Crystal	Symmetry	Functional	Result
KO2PbTl	C2/m, #12	HSE	theoretical band gap 1.90 eV
Au2NiZn	Fm-3m, #225	r²SCAN	interband ε2 (3 eV) 9.7; interband ε2 (5 eV) 7.3